DFT results

1. bare Ge(100), with buckled dimers (p(2×2)), surface Ge atom (bonded to 3 Ge, and to O of the adsorbate; 0.7 Å below the adsorbate-free surface's top heavy atom) beside intact adsorbed acetic acid, coverage 0.78 per nm²: r2SCAN ΔSCF on r2SCAN+rVV10 geometries (remark: a 3p hole stands in for the 3d one) Ge 3d5/2 binding energy (referenced to the vacuum level of the adsorbate-free surface, calibrated to one measured line) 34.32 eV, ΔEB(Ge 3d5/2) relative to the substrate line 0.52 eV, Ge 3d5/2 initial-state shift vs. the substrate line 0.36 eV, final-state term of ΔEB(Ge 3d5/2) relative to the substrate peak 0.16 eV
2. hydrogen-passivated Si0.5Ge0.5(100)-2×1 surface (one H on each dimer atom), surface Ge atom (bonded to H and 2 Ge, and to Ga of the adsorbate; 0.2 Å above the adsorbate-free surface's top heavy atom) beside reacted GaMe3 (split into C2H6Ga (on Ge) and CH3 (on Si)), 0.82 nm⁻² coverage: PBEsol ΔSCF on r2SCAN+rVV10 geometries (remark: its lab check passed, but had no case like this; one random arrangement of the alloy; a 3p hole stands in for the 3d one; other products may be lower) Ge 3d5/2 binding energy (referenced to the vacuum level of the adsorbate-free surface, calibrated to one measured line) 33.69 eV, ΔEB(Ge 3d5/2) relative to the substrate line 0.00 eV